Simulation summary

When Cu2ZrTe2Se in C2/m is calculated with DFT (r2SCAN), the V_zz at the Zr nucleus is 3.50 ×10²¹ V/m², the EFG asymmetry parameter η at the Zr site is 0.99, the absolute value of the nuclear quadrupole coupling constant of zirconium is 14.9 MHz, the maximum zirconium nuclear quadrupole resonance (NQR) frequency is 3.95 MHz, the V_zz at the Se nucleus is 11.1 ×10²¹ V/m² and the EFG asymmetry parameter η at the Se site is 0.65.
When monoclinic Tl5SbS6 in C2/m, no. 12 is calculated with r²SCAN+rVV10, the V_zz at the Sb nucleus is 1.64 ×10²¹ V/m², the EFG asymmetry parameter η at the Sb site is 0.32, the absolute value of the nuclear quadrupole coupling constant of antimony is 21.6 MHz and the maximum antimony nuclear quadrupole resonance (NQR) frequency is 6.34 MHz.
When hexagonal CaMg7 in P-6m2, no. 187 is calculated with DFT (r2SCAN), the V_zz at the Ca nucleus is 0.98 ×10²¹ V/m², the EFG asymmetry parameter η at the Ca site is 0.00, the absolute value of the nuclear quadrupole coupling constant of calcium is 0.963 MHz and the maximum calcium nuclear quadrupole resonance (NQR) frequency is 0.206 MHz.
When hexagonal CaRh2 in P63/mmc, no. 194 is calculated with DFT (r2SCAN), the V_zz at the Ca nucleus is 0.24 ×10²¹ V/m², the EFG asymmetry parameter η at the Ca site is 0.00, the absolute value of the nuclear quadrupole coupling constant of calcium is 0.234 MHz and the maximum calcium nuclear quadrupole resonance (NQR) frequency is 0.050 MHz.
We ran DFT (r2SCAN) on soddyite (U2SiO8·2H2O) and found that its V_zz at the Si nucleus is 2.33 ×10²¹ V/m² and its EFG asymmetry parameter η at the Si site is 0.98.
We ran DFT (r2SCAN) on monoclinic YbSiF7 in P21, no. 4 and found that its V_zz at the Si nucleus is 0.59 ×10²¹ V/m² and its EFG asymmetry parameter η at the Si site is 0.78.
When cubic Cu3MgCo4O12 in Im-3, no. 204 is calculated with r²SCAN+U, the V_zz at the O nucleus is -12.0 ×10²¹ V/m², the EFG asymmetry parameter η at the O site is 0.09, the absolute value of the nuclear quadrupole coupling constant of oxygen is 7.42 MHz and the maximum oxygen nuclear quadrupole resonance (NQR) frequency is 2.22 MHz.
We ran r²SCAN+U on triclinic CuNi2AsO6 in P1, no. 1 and found that its V_zz at the Cu nucleus is -22.7 ×10²¹ V/m², its EFG asymmetry parameter η at the Cu site is 0.30, its absolute value of the nuclear quadrupole coupling constant of copper is 121 MHz, its maximum copper nuclear quadrupole resonance (NQR) frequency is 61.3 MHz, its V_zz at the As nucleus is -1.66 ×10²¹ V/m² and its EFG asymmetry parameter η at the As site is 0.33.
When tetragonal TiFe4Si2 in P42/mnm, no. 136 is calculated with DFT (r2SCAN), the V_zz at the Ti nucleus is 3.62 ×10²¹ V/m², the EFG asymmetry parameter η at the Ti site is 0.73, the absolute value of the nuclear quadrupole coupling constant of titanium is 21.6 MHz, the maximum titanium nuclear quadrupole resonance (NQR) frequency is 4.36 MHz, the V_zz at the Fe nucleus is 4.66 ×10²¹ V/m² and the EFG asymmetry parameter η at the Fe site is 0.56.
We ran DFT (r2SCAN) on hexagonal MgIn4Sn in P-6m2, no. 187 and found that its V_zz at the Mg nucleus is 0.01 ×10²¹ V/m².
When LiZn2V3O8 in C2/c is calculated with r²SCAN+U, the V_zz at the Li nucleus is 0.043 ×10²¹ V/m², the EFG asymmetry parameter η at the Li site is 0.83, the absolute value of the nuclear quadrupole coupling constant of lithium is 0.041 MHz, the maximum lithium nuclear quadrupole resonance (NQR) frequency is 0.023 MHz, the V_zz at the Zn nucleus is -1.60 ×10²¹ V/m² and the EFG asymmetry parameter η at the Zn site is 0.72.
We ran r²SCAN+rVV10 on monoclinic LiPbGdSe3 in C2/m, no. 12 and found that its V_zz at the Li nucleus is -0.092 ×10²¹ V/m², its EFG asymmetry parameter η at the Li site is 0.46, its absolute value of the nuclear quadrupole coupling constant of lithium is 0.089 MHz, its maximum lithium nuclear quadrupole resonance (NQR) frequency is 0.046 MHz, its V_zz at the Pb nucleus is 14.7 ×10²¹ V/m² and its EFG asymmetry parameter η at the Pb site is 0.09.
When Cs2CdBr2F2 in I4/mmm is calculated with r²SCAN+rVV10, the V_zz at the Br nucleus is 22.3 ×10²¹ V/m², the EFG asymmetry parameter η at the Br site is 0.00, the absolute value of the nuclear quadrupole coupling constant of bromine is 167 MHz, the maximum bromine nuclear quadrupole resonance (NQR) frequency is 83.3 MHz, the V_zz at the F nucleus is 8.03 ×10²¹ V/m² and the EFG asymmetry parameter η at the F site is 0.15.
When Cu5SiSb in P4/mmm is calculated with DFT (r2SCAN), the V_zz at the Si nucleus is 3.41 ×10²¹ V/m², the EFG asymmetry parameter η at the Si site is 0.00, the V_zz at the Sb nucleus is -13.0 ×10²¹ V/m², the EFG asymmetry parameter η at the Sb site is 0.00, the absolute value of the nuclear quadrupole coupling constant of antimony is 170 MHz and the maximum antimony nuclear quadrupole resonance (NQR) frequency is 51.1 MHz.
When trigonal NbV3C2P2 in P3m1, no. 156 is calculated with DFT (r2SCAN), the V_zz at the Nb nucleus is 1.94 ×10²¹ V/m², the EFG asymmetry parameter η at the Nb site is 0.00, the absolute value of the nuclear quadrupole coupling constant of niobium is 15.0 MHz and the maximum niobium nuclear quadrupole resonance (NQR) frequency is 2.50 MHz.
When cubic Np3P4 in I-43d, no. 220 is calculated with DFT (r2SCAN), the V_zz at the P nucleus is -0.95 ×10²¹ V/m² and the EFG asymmetry parameter η at the P site is 0.00.
We ran DFT (r2SCAN) on monoclinic NaYSi2O6 in P21/c, no. 14 and found that its V_zz at the Na nucleus is 1.17 ×10²¹ V/m², its EFG asymmetry parameter η at the Na site is 0.45, its absolute value of the nuclear quadrupole coupling constant of sodium is 2.94 MHz, its maximum sodium nuclear quadrupole resonance (NQR) frequency is 1.52 MHz, its V_zz at the Y nucleus is -3.59 ×10²¹ V/m² and its EFG asymmetry parameter η at the Y site is 0.84.
We ran DFT (r2SCAN) on monoclinic Cu2CdGeSe3S in Cm, no. 8 and found that its V_zz at the Cu nucleus is -1.49 ×10²¹ V/m², its EFG asymmetry parameter η at the Cu site is 0.35, its absolute value of the nuclear quadrupole coupling constant of copper is 7.91 MHz, its maximum copper nuclear quadrupole resonance (NQR) frequency is 4.04 MHz, its V_zz at the Cd nucleus is 4.45 ×10²¹ V/m² and its EFG asymmetry parameter η at the Cd site is 0.05.
When monoclinic Cs8ZrMo6O24 in C2/m, no. 12 is calculated with DFT (r2SCAN), the V_zz at the Zr nucleus is -3.33 ×10²¹ V/m², the EFG asymmetry parameter η at the Zr site is 0.75, the absolute value of the nuclear quadrupole coupling constant of zirconium is 14.2 MHz and the maximum zirconium nuclear quadrupole resonance (NQR) frequency is 3.91 MHz.
We ran DFT (r2SCAN) on Ca2RhSnO6 in P21/c and found that its V_zz at the Ca nucleus is -2.54 ×10²¹ V/m², its EFG asymmetry parameter η at the Ca site is 0.06, its absolute value of the nuclear quadrupole coupling constant of calcium is 2.51 MHz, its maximum calcium nuclear quadrupole resonance (NQR) frequency is 0.537 MHz, its V_zz at the Rh nucleus is -15.9 ×10²¹ V/m² and its EFG asymmetry parameter η at the Rh site is 0.56.
When tetragonal Cs2Ag2Cl5 in P4/mmm, no. 123 is calculated with r²SCAN+rVV10, the V_zz at the Ag nucleus is -3.83 ×10²¹ V/m² and the EFG asymmetry parameter η at the Ag site is 0.00.
We ran r²SCAN+U on monoclinic Ca2CoScO6 in P21/c, no. 14 and found that its V_zz at the Ca nucleus is -2.08 ×10²¹ V/m², its EFG asymmetry parameter η at the Ca site is 0.28, its absolute value of the nuclear quadrupole coupling constant of calcium is 2.05 MHz, its maximum calcium nuclear quadrupole resonance (NQR) frequency is 0.436 MHz, its V_zz at the Co nucleus is 16.1 ×10²¹ V/m² and its EFG asymmetry parameter η at the Co site is 0.42.
When Sc2CHF in P3m1 is calculated with DFT (r2SCAN), the V_zz at the F nucleus is 0.65 ×10²¹ V/m² and the EFG asymmetry parameter η at the F site is 0.00.
We ran r²SCAN+rVV10 on cubic Pa6BCl15 in Im-3m, no. 229 and found that its V_zz at the B nucleus is -0.094 ×10²¹ V/m², its EFG asymmetry parameter η at the B site is 0.00, its absolute value of the nuclear quadrupole coupling constant of boron is 0.092 MHz and its maximum boron nuclear quadrupole resonance (NQR) frequency is 0.046 MHz.
When orthorhombic TaV4B6 in Cmmm, no. 65 is calculated with DFT (r2SCAN), the V_zz at the Ta nucleus is 6.61 ×10²¹ V/m², the EFG asymmetry parameter η at the Ta site is 0.82, the absolute value of the nuclear quadrupole coupling constant of tantalum is 506 MHz and the maximum tantalum nuclear quadrupole resonance (NQR) frequency is 101 MHz.
We ran DFT (r2SCAN) on hexagonal ScWC2 in P63/mmc, no. 194 and found that its V_zz at the Sc nucleus is 1.05 ×10²¹ V/m², its EFG asymmetry parameter η at the Sc site is 0.00, its absolute value of the nuclear quadrupole coupling constant of scandium is 5.60 MHz, its maximum scandium nuclear quadrupole resonance (NQR) frequency is 1.20 MHz, its V_zz at the W nucleus is -13.6 ×10²¹ V/m² and its EFG asymmetry parameter η at the W site is 0.00.
We ran DFT (r2SCAN) on monoclinic KTlOs2O8 in C2/m, no. 12 and found that its V_zz at the K nucleus is -2.51 ×10²¹ V/m², its EFG asymmetry parameter η at the K site is 0.10, its absolute value of the nuclear quadrupole coupling constant of potassium is 3.66 MHz, its maximum potassium nuclear quadrupole resonance (NQR) frequency is 1.83 MHz, its V_zz at the Tl nucleus is -6.41 ×10²¹ V/m² and its EFG asymmetry parameter η at the Tl site is 0.14.
We ran DFT (r2SCAN) on hexagonal NaGaSiO4 in P63, no. 173 and found that its V_zz at the Ga nucleus is -1.34 ×10²¹ V/m², its EFG asymmetry parameter η at the Ga site is 0.28, its absolute value of the nuclear quadrupole coupling constant of gallium is 5.53 MHz, its maximum gallium nuclear quadrupole resonance (NQR) frequency is 2.80 MHz, its V_zz at the Si nucleus is 0.39 ×10²¹ V/m² and its EFG asymmetry parameter η at the Si site is 0.38.
We ran r²SCAN+U on monoclinic LaMgMnSnO6 in Pc, no. 7 and found that its V_zz at the Mg nucleus is 1.26 ×10²¹ V/m², its EFG asymmetry parameter η at the Mg site is 0.27, its absolute value of the nuclear quadrupole coupling constant of magnesium is 6.07 MHz, its maximum magnesium nuclear quadrupole resonance (NQR) frequency is 1.80 MHz, its V_zz at the La nucleus is -14.5 ×10²¹ V/m² and its EFG asymmetry parameter η at the La site is 0.97.
We ran r²SCAN+rVV10 on tetragonal Ca6N2Te3 in I4/mmm, no. 139 and found that its V_zz at the N nucleus is -0.36 ×10²¹ V/m², its EFG asymmetry parameter η at the N site is 0.00, its absolute value of the nuclear quadrupole coupling constant of nitrogen is 0.178 MHz and its maximum nitrogen nuclear quadrupole resonance (NQR) frequency is 0.133 MHz.
We ran r²SCAN+U on monoclinic Na2NpVO6 in C2/m, no. 12 and found that its V_zz at the Na nucleus is -0.66 ×10²¹ V/m², its EFG asymmetry parameter η at the Na site is 0.17, its absolute value of the nuclear quadrupole coupling constant of sodium is 1.65 MHz, its maximum sodium nuclear quadrupole resonance (NQR) frequency is 0.829 MHz, its V_zz at the V nucleus is -1.94 ×10²¹ V/m² and its EFG asymmetry parameter η at the V site is 0.03.
When cubic LaZn2 in Fd-3m, no. 227 is calculated with DFT (r2SCAN), the V_zz at the La nucleus is 0.00 ×10²¹ V/m², the V_zz at the Zn nucleus is 2.64 ×10²¹ V/m², the EFG asymmetry parameter η at the Zn site is 0.00, the absolute value of the nuclear quadrupole coupling constant of zinc is 7.77 MHz and the maximum zinc nuclear quadrupole resonance (NQR) frequency is 2.33 MHz.